Calculated properties

When BaLaPt2Sb2 in P-3m1 is calculated with r2SCAN+rVV10, the EFG tensor eigenvalue Vzz for Pt is 28.2 ×10²¹ V/m² and the (Vxx − Vyy)/Vzz at the Pt site is 0.00.
When CuBeGaSe3 in Cm is calculated with r²SCAN, the hole polaron effective mass is 0.95 m0.
When YIrSi3 in I4mm is calculated with r²SCAN, the EFG tensor eigenvalue Vzz for Ir is -9.53 ×10²¹ V/m², the (Vxx − Vyy)/Vzz at the Ir site is 0.00, the magnitude of CQ(Ir) is 188 MHz and the highest zero-field quadrupole resonance frequency of the Ir nuclei is 94.0 MHz.
We ran r2SCAN+rVV10 on Hg2SeO2F2 in P2/c and found that its EFG tensor eigenvalue Vzz for Hg is -58.2 ×10²¹ V/m², its (Vxx − Vyy)/Vzz at the Hg site is 0.09, its magnitude of CQ(Hg) is 544 MHz and its highest zero-field quadrupole resonance frequency of the Hg nuclei is 272 MHz.
We ran r2SCAN + spin-orbit coupling on electrons in the conduction band of shimazakiite-4O (calcium pyroborate) and found that its absolute Seebeck coefficient S(T = 600 K) at doping level N = 1e+18 cm⁻³ is -507 μV K⁻¹, its absolute Seebeck coefficient S(T = 600 K) at doping level N = 1e+19 cm⁻³ is -311 μV K⁻¹ and its absolute Seebeck coefficient S(T = 600 K) at doping level N = 1e+20 cm⁻³ is -134 μV K⁻¹.
When an As_{W} center in 2H-tungsten disulfide in P63/mmc is calculated with DD-RSH-CAM (remark: further charges may be stable), the acceptor level (0/-) above Ev is 0.36 eV and the acceptor level (0/-) below Ec is 1.25 eV.
When CuFe2F8·2H2O in C2/c is calculated with HSE06, the theoretical Eg^dir is 4.85 eV.
We ran r²SCAN on Cu2ZnGeSe4 in I-4 and found that its hole polaron effective mass is 0.43 m0.
When distorted trirutile CrTa2O6 is calculated with r2SCAN+U shifted to the HSE06 gap, the coefficient of direct absorption for 589 nm light is 30 per μm.
We ran r2SCAN + spin-orbit coupling on MnCo3Si4 in R3 and found that its orbital moment μL of Co for spins parallel to the c axis is 0.014 μB and its m_orb(Co) for M ∥ a is 0.012 μB.
When Na4LiCe3S8 in R-3m is calculated with HSE06, the theoretical VBM–CBM gap is 1.1 eV.
We ran HSE06 + spin-orbit coupling on SrInAlTe4 in P4/nbm and found that its S (undoped, 600 K) is -624 μV K⁻¹.
When Ir4InB4 in P42/n is calculated with r²SCAN, the (Vxx − Vyy)/Vzz at the B site is 0.36.
We ran r²SCAN on a beta-lead dioxide(101) slab (Pb termination above O and, on the other side, O termination above O) and found that its average surface formation energy is 0.48 J/m² and its mean surface stress (fxx + fyy)/2 (tension positive) is -0.7 N/m.
When a Gd_{Zn} center in chalcopyrite zinc tin nitride in I-42d (chemical potential limit: equilibrium with host decomposition phases) is calculated with r2SCAN with HSE06 band edges (remark: further charges may be stable), the formation energy E_f of the defect with charge +1 for a Fermi level at the top of the valence band is -0.14 eV and the formation energy E_f of the defect with charge 0 for a Fermi level at the top of the valence band is 1.02 eV.
We ran r2SCAN+rVV10 on HfGeS4 in Cmc21 and found that its root mean square displacement (RMSD) of Hf along the crystallographic a axis at 298 K is 0.066 Å, its root-mean-square displacement of hafnium atoms along b at 298 K is 0.097 Å, its 298 K rms displacement ⟨u_c²⟩^(1/2) of hafnium atoms is 0.081 Å, its root mean square displacement (RMSD) of Ge along the crystallographic a axis at 298 K is 0.082 Å, its root-mean-square displacement of germanium atoms along b at 298 K is 0.108 Å and its 298 K rms displacement ⟨u_c²⟩^(1/2) of germanium atoms is 0.085 Å.